DFT results

Within ωB97M-V//r²SCAN+rVV10, the reaction O-H* + Cu(dmap)2 → O-Cu(dmap)* + Hdmap (Cu(dmap)2 = bis(1-dimethylamino-2-propoxo)copper) on amorphous SiO₂ surface with an OH density of 4.1 nm⁻² (1.45 nm² cell) (remark: not checked against measurements; one patch of a glass that a learned potential made; the slab has a lower form) is found to have an energy change of reaction from isolated reactants to adsorbed products of -1.91 eV, an E(separated products) − E(separated reactants) of -0.67 eV and a ΔE_des (gaseous product) of 1.24 eV.

Within transition-state theory on r²SCAN+rVV10, MoCl5 adsorbed on a full inhibitor layer of phenol (bound by phenol → C6H5O* + ½ H2; 5.6 per nm²), less one molecule per cell, on clean TiN(100) surface (1.78 nm² cell) (remark: not checked against measurements; each molecule is taken to wait as the bound ion; its electronic state is in doubt; the adsorbed precursor has a lower state, perhaps behind a barrier; the adsorbed precursor is ionized, so this holds only at about one per cell; with estimated vibrations) is found to have an Arrhenius activation energy of molecular desorption at 400 °C of 1.66 eV, a log10 of the prefactor of molecular desorption in s⁻¹ at 400 °C of 16.8, a log10 of the molecular desorption rate constant in s⁻¹ at 250 °C of 0.8, a log10 of the molecular desorption rate constant in s⁻¹ at 400 °C of 4.4 and a log10 of the molecular desorption rate constant in s⁻¹ at 550 °C of 6.7.

The reaction Hf(NEtMe)4 → C12H31HfN4* + H* (by C-H scission; Hf(NEtMe)4 = tetrakis(ethylmethylamido)hafnium) on pristine Cu(100) (1.01 nm² cell) was studied in r²SCAN+rVV10 (remark: crowded by its periodic images), where its ΔE_ZPE of the transition state with respect to the isolated reactants equals -0.16 eV.

Within transition-state theory on rev-vdW-DF2//r²SCAN+rVV10, MoCl5 adsorbed on a full inhibitor layer of imidazole (bound by imidazole → C3H3N2* + ½ H2; 6.1 per nm²) on pristine W(110) (1.48 nm² cell) (remark: not checked against measurements; each molecule is taken to wait as the bound ion; the adsorbed precursor is ionized, so this holds only at about one per cell; with estimated vibrations) is found to have an Arrhenius activation energy of molecular desorption at 400 °C of 2.69 eV, a log10 of the molecular desorption rate constant in s⁻¹ at 250 °C of -9.1, a log10 of the molecular desorption rate constant in s⁻¹ at 400 °C of -3.3 and a log10 of the molecular desorption rate constant in s⁻¹ at 550 °C of 0.4.

The reaction Mo(cht)(CO)2* + H2 → MoH(CO)2(cht·H)* on amorphous HfO2 with 6.7 OH per nm², carrying the product of Mo(cht)(CO)3 → Mo(cht)(CO)2* + CO (1.19 nm² cell) was studied in ωB97M-V//r²SCAN+rVV10 (remark: not checked against measurements; a barrierless path may exist; a lower path may exist; one patch of a glass that a learned potential made; the precursor's own reaction is doubtful; the reference surface relaxed to a lower form; the saddle may be that of another motion; the surface rearranged as it relaxed), where its Ea from the adsorbed state equals 1.68 eV and its saddle-point energy relative to the isolated reactants equals 1.56 eV.

The reaction [C4H9S]* + Si(OH)(OtBu)3 → OH* + [C4H9S]Si(OtBu)3 (Si(OH)(OtBu)3 = tris(tert-butoxy)(hydroxy)silane) at a full inhibitor layer of butanethiol (bound by BuSH → C4H9S* + ½ H2; 5.7 per nm²), less one molecule per cell, on pristine Ru(0001) (1.57 nm² cell) was studied in rev-vdW-DF2//r²SCAN+rVV10 (remark: not checked against measurements; a surface atom is drawn up, over an unknown barrier; an inhibitor lifts off the surface, over an unknown barrier; from a constrained structure, not a true saddle), where its saddle-point energy relative to the isolated reactants equals 6.91 eV and its Ea from the adsorbed state equals 7.57 eV.